| compound | symmetry | system | theory | remark | indium-115 isotropic HFC constant [MHz] | anisotropic ¹¹⁵In hyperfine interaction constant b (A∥ = a + 2b) [MHz] |
|---|---|---|---|---|---|---|
| c-diindium trioxide | - | In-site Mn, charge 0, spin 2, on the In site with 6 O at a mean 2.19 Å, about C2 symmetry, nucleus: In with 6 O at 2.14 to 2.20 Å, 3.39 Å from the atom with the most spin, mean of 2 alike | PBEsol on HSE06 geometries | the isotropic part lacks core polarization | 30.9 | 0.54 |
| indium gallium zinc oxide | P2/m | Zn-on-In antisite, Ga and Zn ordered in rows, charge +1, spin 1, on the In site with 6 O at a mean 2.19 Å, about Cs symmetry, nucleus: In with 6 O at 2.16 to 2.23 Å, 3.86 Å from the atom with the most spin, mean of 2 alike | HSE06 | the isotropic part lacks core polarization | -26.3 | -0.30 |